With PBEsol (partly with r²SCAN force constants) + T-matrix and Boltzmann transport, we obtain for a Sb_Zn center in zinc-blende ZnSe (q = +1, no scattering by free electrons or holes) (remark: the same calculation in r2SCAN missed its lab check on dopants that give free carriers; the defect's scattering is probably a little low; from a small supercell, whose images affect the defect strongly) a threshold defect concentration (lowering the lattice thermal conductivity at 300 K by 10%) of 3.4e+18 cm⁻³ and a threshold defect concentration (lowering the lattice thermal conductivity at 300 K by 50%) of 1.2e+20 cm⁻³.